DFT results

| Formula | Space group | System | Method | Remark | Result |
|---|---|---|---|---|---|
| 4H-SiC | P63mc, #186 | vanadium incorporated on the Si sublattice, 4H polytype, charge -1, spin 1, on the quasi-cubic site of Si, about C3v symmetry, nucleus: Si with 4 C at 1.85 to 1.91 Å, 3.05 Å from the atom with the most spin, mean of 3 alike | r2SCAN on HSE06 geometries | the isotropic part lacks core polarization | A_iso(²⁹Si) -20.1 MHz; axial spin-dipolar term b of the ²⁹Si A-tensor (A∥ = a_iso + 2b) -0.84 MHz |
| surface reaction CH3OH(ads) → CH3O(ads) + H(ads) on Cp-covered Ru(10-15) (1.8 Cp nm⁻²) | - | 1.69 nm² cell | harmonic transition-state theory on rev-vdW-DF2 | this method missed its lab check on clean surfaces' barriers; any barrier to entering the layer is left out | log10 of the reactive sticking coefficient at 300 °C, neglecting site blocking by the layer -0.2 |
| hydroxylated (101) surface of α-cristobalite SiO2, 4.9 OH nm⁻², all single silanols | - | reaction O-InEt2* + O3 → O-InEt(OOOEt)* (oxidant's insertion; following O-H* + InEt3 → O-InEt2* + C2H6; the grafted In is bonded to one O and one OH of the surface), 1.63 nm² cell | transition-state theory on RPBE//r2SCAN+rVV10 | not checked against measurements; an electron probably moves on adsorption; its electronic state is in doubt; one determinant describes ozone poorly; the surface has already gained unpaired spins | log10 of the rate constant in s⁻¹ from the adsorbed state at 100 °C 10.4; log10 of the rate constant in s⁻¹ from the adsorbed state at 200 °C 10.8; log10 of the rate constant in s⁻¹ from the adsorbed state at 300 °C 11.0; log10 of the rate constant in s⁻¹ from the adsorbed state at 400 °C 11.2 |
| cubic CdTe | - | (As_Te–H_i) defect complex, in its lowest form at each charge | HSE06 | not checked against measurements | relaxation volume in charge state 0 2.0 Å³; dE_f/dε for biaxial strain in the (001) plane, tension positive, q = 0 -4 meV/%; rate of change of the formation energy with uniaxial-stress tensile strain along [110], q = 0, lowest value over orientations -5 meV/%; maximum ∂E_form/∂ε over orientations, uniaxial tension along [110] with lateral relaxation, charge state 0 2 meV/% |
| m-HfO2 | - | (Ba_Hf–Cu_i) defect complex, charge -3 | r2SCAN | - | net Bader charge of one oxygen atom located 4.2 Å from the centre of the defect -1.31 e |
| monoclinic ZrO2 | - | (Si_Zr–Si_Zr) defect complex, charge 0, C1 symmetry | HSE06 at r2SCAN's lattice | - | ⟨d(Si–O)⟩ over 4 neighbours for the defect's Si with the shorter nearest O separation (72-site supercell, one k-point) 1.646 Å; average Si–O bond length over 3 neighbors, defect's Si with the longer nearest-O distance, 72-site supercell, single k-point 1.784 Å |
| ordered AlSb0.5As0.5 | P-4m2, #115 | point defect Mo_i, an ordered alloy | DD-RSH-CAM | a lower state may be missing; a further charge may be stable; this method missed its lab check | lowest stable defect charge state 0.00 e |
| periodically repeated stack of (100)-oriented TiO2 and GeO2 layers on a common anatase lattice | - | 3 and 1 cation planes in turn, stress-free, space group Pmma | PBEsol | not checked against measurements | lowest non-acoustic phonon frequency at the gamma point (48-atom cell, LO-TO splitting omitted) 71 cm-1; highest Γ-point optical phonon frequency (48-atom cell, without LO-TO splitting) 813 cm-1 |
| MoSi2(112) surface reaction SiH3CH3* → SiH2CH3* + H* (tetragonal structure, Si-terminated slab, 16.9 at./nm² of preadsorbed Si) | - | 1.24 nm² cell | r2SCAN+rVV10//rev-vdW-DF2 | the same calculation in rev-vdW-DF2 missed its lab check on clean surfaces' barriers; the surface itself rearranges; the layer rearranges into a lower form than its reference; the layer has a lower arrangement that the search missed; counts from the reactant's rearranged layer | barrier height from the adsorbed reactant to the transition state 0.39 eV |
| polar Pca2₁ phase of HfO2 with 6.25 cat.% Gd and compensating vacancies on 1.56% of O sites | - | clamped to the polar phase's (111) plane at +3% biaxial strain, in its own lowest orientation, one quasi-random Hf30Gd2O63 cell | HSE06 on r2SCAN+rVV10 geometries | not checked against measurements | energy difference from the polar Pca2_1 film, E − E_film(Pca2_1) 0.0 meV per formula unit |
| MoO2I2* → MoOI2* + O* on Mo(110) already carrying 5.3 × 10¹⁴ I adatoms/cm² | - | 1.12 nm² cell | optB88-vdW//rev-vdW-DF2 | the same calculation in rev-vdW-DF2 missed its lab check on clean surfaces' barriers; the barrier may be too high, as the path starts above the reactants' lowest state; the layer rearranges into a higher form than its reference, and a lower one may exist | Ea,app (from the gas-phase reactant) -2.09 eV; ΔEa,app (covered − clean), with gas-phase reference states 3.66 eV |
| BN | F-43m | S on N's site next to Si on B's site, in its lowest form at each charge | HSE06 | the pair may not be bound; not checked against measurements | (0/+) donor level above the valence band 4.72 eV; ∂(ε(+1/0) − E_VBM)/∂P 13 meV/GPa; pressure coefficient of EC − ε(+1/0) -9 meV/GPa |